According to r2SCAN+rVV10, a surface O atom (bonded to 2 Si, and to Al of the adsorbate; 1.5 Å below the adsorbate-free surface's top heavy atom) beside intact adsorbed AlMe2Cl on α-cristobalite SiO₂(101) with a surface Si–CH₃ density of 4.9 nm⁻² (θ = 0.61 nm⁻²) has an O–Si bond length of 1.69 Å and a r(O_surf–Al_ads) of 2.08 Å.